a shorted capacitor of polar (Pca21) Hf0.5Zr0.5O2 (001) between Si-ended CoSi2(001) electrodes, 8 cation planes thick, ordered alloy, fluorite-type CoSi2 strained to fit the film, abrupt single-domain model, polarization counted from cubic fluorite, with 1 O removed for each outermost cation at its top interface, at the bottom electrode by r²SCAN+rVV10 (remark: this method missed its lab check; the electrode is strained by up to 5.1%; electrons in the film probably pin an interface's barrier; includes any change in the interface's bonding) => ferroelectric modulation of the electron barrier height (polarisation away from minus towards the electrode) -0.31 eV